Simulation summary

When a surface O atom (bonded to 2 Si, and to Hf of the adsorbate; 1.5 Å below the adsorbate-free surface's top heavy atom) beside intact adsorbed Hf(OEt)4 on CH3-functionalized a-SiO2 with 4.1 Si-CH3 sites per nm² (adsorbed at a surface density of 0.34 × 10¹⁴ per cm²) is calculated with r²SCAN on r²SCAN+rVV10 geometries (remark: one small patch, and a learned potential made the glass), the Bader charge of O (ground state) is -1.62 e and the Bader charge of O (with the core hole, counting its charge) is -0.92 e.

When the fragmentation of adsorbed Al(CH3)2Cl into Al(CH3)Cl and CH3 adspecies on Al-terminated NiAl(100) is calculated with harmonic transition-state theory on rev-vdW-DF2 (remark: this method missed its lab check on barriers; it probably has a faster way to split), the log10 of the forward rate constant in s⁻¹ (200 °C) is 12.4, the log10 of the forward rate constant in s⁻¹ (300 °C) is 12.4, the log10 of the forward rate constant in s⁻¹ (400 °C) is 12.3, the log10 of the backward rate constant in s⁻¹ (300 °C, per site at unit coverages) is 7.5 and the log10 of the reaction probability per collision from the gas (300 °C) is 0.0.

When the reaction SiCl4* → SiCl3* + Cl* on Si-terminated MnP-type RhSi(011) (axes b < a < c) precovered with 3.8 CH2CHCH2 per nm² (lateral cell area: 1.58 nm²) is calculated with harmonic transition-state theory on RPBE//rev-vdW-DF2 (remark: counts from the reactant's rearranged layer; the top may be too high, as its layer is in a higher form than the reactant's; the barrier may be too low, as DFT didn't follow the whole path; may be too fast, as any rise to the separated fragments isn't counted), the log10 of the reaction probability per collision from the gas (300 °C, if the layer doesn't block it) is -29.1.

When the reaction Si-O + HBr → Si-Br + H-O of one molecule with one Si-O bond in non-crystalline La2Si2O7 (single 1.66 Å bond picked for low TS energy, attacked Si 4-fold coordinated by O, leaving O 2-fold coordinated by Si, bond angle at that O 123°) is calculated with PBE0-D3(BJ) on r²SCAN+rVV10 geometries (remark: a learned potential made the glass; the highest of 2 saddles), the calculated gap of the cell at Γ (at the transition state) is 6.64 eV.